Compound, Symmetry, Case, Theory, Remark, Result
clean ruthenium (0001) surface, -, "reaction [C5H9O2]* + Ru(tmm)(CO)3 → [C5H9O2]Ru(tmm)(CO)2* + CO (Ru(tmm)(CO)3 = tricarbonyl(trimethylenemethane)ruthenium) at a full inhibitor layer of pivalic acid (bound by tBuCOOH → C5H9O2* + ½ H2; 3.8 per nm²), supercell area 1.57 nm², p_gas = 10 Pa", transition-state theory on r2SCAN+rVV10, "not checked against measurements; from a constrained structure, not a true saddle; with estimated vibrations", "log10(A / s⁻¹) for the reaction from the adsorbed state at 250 °C 12.5; log k (base 10, k in s⁻¹) for the surface reaction from the adsorbed state at 250 °C -21.1"
beta-Si3N4, -, "phosphorus-on-silicon substitution, total magnetic moment 0 μB for q = +1 and 1 μB for q = 0", HISS, one charge is never the lowest (negative U); this method missed its lab check, trap level Et − Ev (+/0) 5.37 eV; trap depth Ec − Et (+/0) 1.26 eV
reaction Cu(acac)2* → Cu(CH3C(O)CHC(CH2)O)(acac)* + H* on Al-terminated θ-CuAl2(001) precovered with 2.7 C2H5 per nm², -, "1.83 nm² cell, acac: acetylacetonate", harmonic transition-state theory on RPBE//rev-vdW-DF2, "the surface itself rearranges; may be too fast, as any rise to the separated fragments isn't counted", decadic logarithm of the reactive sticking coefficient at 300 °C in the absence of blocking by the layer -2.2
the reaction Ti(cyclo[CCHCHCHCH])(N(CH3)2)3* → Ti(N(CH3)2)3* + cyclo[CCHCHCHCH]* on Si-terminated C49-TiSi2(021) (axes a < c < b), -, -, optB88-vdW//rev-vdW-DF2, the same calculation in rev-vdW-DF2 missed its lab check, activation energy (Ea) relative to the adsorbed reactant state 0.90 eV
gas-phase dissociative electron attachment e⁻ + GeMe3Cl → GeMe2Cl⁻ + CH3, -, -, CCSD(T)//ωB97X-D3(BJ), not checked against measurements, "Eth (thermochemical, 0 K) 1.41 eV"
bond scission in a free GeF2(OH) molecule to form GeF2 and OH, -, -, r2SCAN-D4//ωB97X-D3(BJ), not checked against measurements, BDE at 0 K 2.05 eV
alpha-quartz SiO2, No. 154, "carbon-on-silicon substitution adjacent to a tin-on-silicon substitution, charge +1, spin 1/2, about C1 symmetry, nucleus: O with 2 Si at 1.60 to 1.62 Å, 2.56 Å from the atom with the most spin", r2SCAN on HSE06 geometries, -, ¹⁷O nuclear quadrupole coupling e²Qq/h -4.86 MHz; net unpaired spin inside the atomic Voronoi polyhedron 0.069 electrons
Si27C18O45H54 model of organosilicate glass (SiCOH) with a methyl-to-silicon ratio of 2:3, -, "reaction Si-CH3 + HBr → Si-Br + CH4 of one molecule with one Si-CH3 bond, one representative site, d(Si–C) = 1.85 Å, attacked Si bound to 3 O + 1 C, leaving C to 3 H + 1 Si, ∠Si–C–X = 108°, 112°, 113°", PBE0-D3(BJ) on r2SCAN+rVV10 geometries, not checked against measurements; the glass is a bond-switching model, relative energy ΔE of the reactant complex (free gas + empty glass = 0) -0.35 eV
Si(100)-(2×1) surface made up of H–Si–Si–NH2 dimers with all NH2 groups on one side of the row, -, "band of the antisymmetric C-H stretch of CH3 bonded to Si (6 modes per cell) at the reacting site after the step N-H* + SiMe3(NMe2) → N-SiMe3* + HNMe2, cell area 1.2 nm²", PBEsol, "not checked against measurements; the product may have lower forms; rough, from few k-points", total in-plane IR intensity per cell (both components added) 39 km/mol
W(110)/monoclinic HfO2(010)/W(110) with an excess of 5.6 O atoms nm⁻², -, "W atom (bonded to 2 O at 2.04 to 2.21 Å, 1 N at 2.14 Å and 6 W at 2.69 to 3.25 Å; bonded to the added N; in the electrode's outer plane) at N on O's site (1.7 Å into the monoclinic HfO2(010) from the electrode's outer plane) in a stack", r²SCAN, one small model of the interface, q_Bader(W) in the ground state 0.91 e
the gas-phase dissociative electron attachment e⁻ + GeMe3(iPr) → GeMe2(iPr) + CH3⁻, -, -, B2GP-PLYP-D3(BJ)//ωB97X-D3(BJ), not checked against measurements, "Eth (thermochemical, 0 K) 3.44 eV"
gas-phase dissociative electron attachment e⁻ + BMe2(iPr) → BMe2 + iPr⁻, -, -, CCSD(T)//ωB97X-D3(BJ), not checked against measurements, "Eth (thermochemical, 0 K) 4.34 eV"
butanal adsorbed on bare W(110), -, "coverage 0.88 per nm², intact", rev-vdW-DF2, -, shortest O-W bond length between adsorbate and surface 2.09 Å
amorphous In-Ga-Zn oxide (In:Ga:Zn = 1:3:6), -, "H atom (neighbours Zn at 1.62 Å (which has 3 O), Zn at 1.69 Å (3 O); nearest O at 2.41 and 2.56 Å) at an O vacancy holding one H (charge -1; as H on metal; the missing O was bonded to 1 Ga and 2 Zn; nearest metals Ga at 1.5 Å, Zn at 1.7 Å, Zn at 1.8 Å, Zn at 2.7 Å and Ga at 3.3 Å)", r²SCAN, "such values missed their lab check, which had only other elements; a learned potential made the glass; metals trap two of the electrons, and in HSE06 such forms are almost never as stable as charge +1", nuclear quadrupole coupling constant C_Q of ²H 0.076 MHz; EFG tensor asymmetry 0.28
DMATMS adsorbed on the bare Rh(111) surface, -, "molecular adsorption, coverage 1.01 nm⁻²", r2SCAN+rVV10, -, "total Bader charge summed over the adsorbate atoms, net of nuclear charge 0.12 e; change in work function on adsorption (ΔΦ) -1.54 eV"
"In-Ga-Zn oxide (amorphous, 3:1:2 metal atomic ratio)", -, "O atom (bonded to 3 In and 1 Zn; to 2 In and 1 Zn without the defect; 3.56 Å from the defect) at an O vacancy (charge 0; the missing O was bonded to 3 In and 1 Zn; nearest metals Zn at 1.6 Å, In at 1.9 Å, In at 2.5 Å, In at 2.9 Å and In at 3.1 Å)", r²SCAN, not checked against measurements; a learned potential made the glass; it may ionize in a larger cell; with the core hole its sign may differ, initial-state O 1s core-level shift (CLS) from the mean O binding energy in the defect-free film 0.47 eV; initial-state oxygen 1s core-electron binding energy minus that of the same atom without the defect 0.39 eV